First-principles data

formula & method & remark & reaction energy E$_{rxn}$, non-interacting separate adsorbates [eV] \\
\hline
dissociation of adsorbed AlH(CH$_{3}$) into Al(CH$_{3}$)* and H* on Al-terminated θ-CuAl$_{2}$(001) & optB88-vdW//rev-vdW-DF2 & this method puts whole depositions too far uphill & 0.43 \\